Simulation summary

hydroxylated monoclinic HfO2(-111), with 2.3 terminal OH and 2.3 bridging OH per nm², surface Hf atom (bonded to 6 O, and to N of the adsorbate; 1.8 Å below the adsorbate-free surface's top heavy atom; one of 2 alike) beside the adsorbed product of the step O-H* + Sn(NMe2)4 → O-Sn(NMe2)3* + HNMe2, coverage 0.76 per nm² | HSE06 ΔSCF on r²SCAN+rVV10 geometries (remark: its lab check passed, but had no case like this; its calibration, in a metal, may not carry over; the product may have lower forms; less sure, as electrons probably drifted into a level that the hole pulls down; less sure for a transition metal in a compound) | core-level Hf 4f7/2 binding energy (from the vacuum level of the adsorbate-free surface, calibrated to one measured line): 21.41 eV